First-principles data

Task: estimate the sX-LDA result for CaZrPI (R3m, no. 160) (on the lattice of SrZrPI).
Answer: mean Fermi velocity 1.443 10⁵ m/s

Q: What does LDA give for AgW$_3$ (Fm$\bar{3}$m, no. 225) (remark: doubtful)?
A: The mean Fermi velocity is 2.459 10⁵ m/s.

Q: What does LDA give for ZrTlAl$_2$ (P4/mmm, no. 123) (remark: doubtful)?
A: The mean Fermi velocity is 5.764 10⁵ m/s.

Task: estimate the LDA result for Ta3Al (P4/mmm) (remark: doubtful).
Answer: mean Fermi velocity 3.549 10⁵ m/s